Simulation summary

| Formula | Symmetry | System | experimental value | Theory | Remark | Result |
|---|---|---|---|---|---|---|
| InGa3P4 | #6 | under an applied pressure of 6 GPa | - | PBEsol | - | computed direct gap E_g,dir 1.144 eV |
| VFe4Pd | #216 | - | - | OFR2 | doubtful | magnetic moment per atom 1.03 μB/atom |
| In2O3 | #194 | under an applied pressure of 6 GPa | In2O3 (cubic bixbyite, Ia-3) at ambient pressure: optical gap 3.75 eV | LC-ωPBE+SOC | - | computed band-gap energy 7.80 eV |
| ScZrN2 | #123 | -1% uniaxial strain parallel to [110] | - | optPBE-vdW | - | average volume per atom 11.8 Å^3/atom |